Simulation summary

DFT (r2SCAN) run on Sr2Au3As in #69 finished: electronic DOS at the Fermi energy = 0.31 per eV per atom